DFT results

AsTe2, (0001)-cut slab, ~11 Å thick, outermost Te replaced by S
functional: r²SCAN-L
work function: 5.64 eV

hexagonal Hf6ZnSn2(10-10) surface (#189), 19.8-Å-thick slab
functional: optB86b-vdW
remark: doubtful: it includes the strain energy of another functional's geometry
surface energy: 2.02 J/m2

rhombohedral NiB2SiO6 (#148), Fe-on-Ni substitution, 1 out of 7
functional: r²SCANh
net spin moment of the cell: 16 μB
largest spin moment on one atom: 3.638 μB

trigonal Zr5Te6 (#164)
functional: HISS
density of states within about 0.4 eV of the Fermi level: 0.397 states/eV per atom

orthorhombic YPd6Zn5(0 1 0) surface (#65), 18.5-Å-thick slab
functional: HSE06
remark: doubtful: it includes the strain energy of another functional's geometry
surface energy: 1.35 J/m2

orthorhombic SrCaSeS3 (#39)
functional: GLLB-SC
hole mass (harmonic mean over directions): 0.559 m_e

CaB2S4 (Cc), neutral B vacancy (3-fold site), 42-atom cell
functional: DSH
calculated gap between filled and empty levels: 2.067 eV
net spin moment of the cell: 1 μB

orthorhombic La16Sb4Se11S (#42)
functional: HSE12s
density of states within about 0.4 eV of the Fermi level: 0.460 states/eV per atom

rhombohedral Sn2Se3 (#166)
functional: rVV10
calculated band gap: 0.00 eV

orthorhombic Fe3RuZn12 (#38)
functional: PBEsol+DMFT
remark: not the ground state
largest lasting moment of a d shell in the paramagnet: 1.719 μB
largest instantaneous moment of a d shell: 2.086 μB

fcc Pd(3 1 1) surface, 5.8-Å-thick slab
functional: r²SCAN+SOC
density of states within about 0.2 eV of the Fermi level: 1.994 states/eV per atom

FeTa2S6 (C2/m), neutral S vacancy (site 2 of 3), 27-atom cell
functional: r2SCAN
density of states within about 0.4 eV of the Fermi level: 0.254 states/eV per atom
spin polarisation near the Fermi level: -9.14 %
net spin moment of the cell: 7.928 μB
largest spin moment on one atom: 3.041 μB

BaB6 (Pm-3m), (311) surface, 6.4 Å film
functional: r2SCAN
mean distance to the nearest neighbour: 1.860 Å
distance between the film's outermost nuclei: 5.468 Å
shortest distance between two atoms: 1.590 Å

cubic Pd3In (#221), Li-on-In substitution, 1 out of 8
functional: r2SCAN
substitution energy: 1.03 eV

Li2CrO2F (P-3m1), neutral O interstitial, 24-atom cell, from the pure elements
functional: WC
remark: not the ground state; doubtful: it includes the strain energy of another functional's geometry
formation energy: 2.38 eV

rhombohedral Ba6PtAu2P (#146), neutral antisite Au on the P sublattice, 40-atom simulation cell, with respect to the elemental phases
functional: r2SCAN
formation energy: 0.75 eV

orthorhombic Ta2CN(1 1 0) surface (#36), 4.1-Å-thick slab
functional: rev-vdW-DF2
work function: 3.31 eV

tetragonal Ti4AuIn3 (#123)
functional: PET-OMAD-S (machine-learned potential)
formation energy: -0.26 eV/atom

orthorhombic Cr2Co2NiPt3 (#69)
functional: PBEsol
remark: doubtful
energy of mixing from CrCoPt2 and CrCoNi2 in the P4/mmm structure: 13.45 meV/atom
Poisson's ratio (Hill average): 0.247
longitudinal speed of sound in a polycrystal: 5.438 km/s
transverse speed of sound in a polycrystal: 3.151 km/s
elastic Debye temperature: 446.9 K

Al7P2As3Sb2 (R3m), neutral As vacancy (site 3 of 3), 56-atom cell
functional: r2SCAN
mean outward shift of the defect site's first shell of neighbours: -0.184 Å
largest shift of a host atom: 0.457 Å

cubic HfRhNiSn (#216), neutral antisite Rh on the Hf sublattice, supercell of 32 atoms
functional: BLYP
density of states within about 0.4 eV of the Fermi level: 0.696 states/eV per atom

ZrTiSb2 (P21)
functional: r2SCAN
formation energy: -0.65 eV/atom

Cs4Au2AsBi (Amm2), neutral As vacancy, 32-atom cell
functional: r²SCAN+D3(BJ)
largest spin moment on one atom: 0.049 μB

CaMgPd, (100)-cut slab, ~14 Å thick, outermost Mg replaced by Cd
functional: HSE06
density of states within about 0.2 eV of the Fermi level: 0.343 states/eV per atom

monoclinic LiYbW2O8 (#13)
functional: HSE06
density of states within about 0.4 eV of the Fermi level: 0.228 states/eV per atom

tetragonal Rb2HgGeSe4(1 0 0) surface (#82), 3.9-Å-thick slab
functional: HSE06
electron affinity: 3.44 eV

beta-WP2, Au-on-W substitution, 12.5% Au substitution
functional: r²SCAN+D3(BJ)-ATM+SOC
remark: doubtful: the average over energy may be far from the value at the Fermi level itself, and can even change the other way
density of states within about 0.4 eV of the Fermi level: 0.250 states/eV per atom

hexagonal Ba7F12Cl2 (#174), Te-on-Cl substitution (18-fold site), 1 out of 4
functional: N12-SX
calculated widest gap near the Fermi level: 4.123 eV
calculated gap between filled and empty levels: 1.047 eV
net spin moment of the cell: 1 μB
largest spin moment on one atom: 0.581 μB

rhombohedral Ga3AlN3P (#160), O-on-N substitution, 1 out of 12
functional: PBEsol
remark: doubtful: the cell isn't fully relaxed
net spin moment of the cell: 0.029 μB
largest spin moment on one atom: 0.003 μB

orthorhombic HfVO4 (#47)
functional: LDA
density of states within about 0.4 eV of the Fermi level: 0.423 states/eV per atom
spin polarisation near the Fermi level: 96.24 %
largest spin moment on one atom: 1.052 μB

rhombohedral NiF3(11-20) surface (#148), 12.0-Å-thick slab
functional: r2SCAN
largest spin moment on one atom: 1.044 μB

cubic ScNi(1 1 0) surface (#221), 8.8-Å-thick slab
functional: r2SCAN
surface energy: 1.40 J/m2